First-principles data

At the r2SCAN+rVV10 with HSE06 band edges level, WSi2N4 on ZrNCl shows an E_c(WSi2N4) - E_c(ZrNCl) of 1.623 eV. At the r2SCAN+rVV10 with HSE06 band edges level, a ZrNI/ZrNCl van der Waals heterostructure shows an E_c(ZrNI) - E_c(ZrNCl) of 0.346 eV.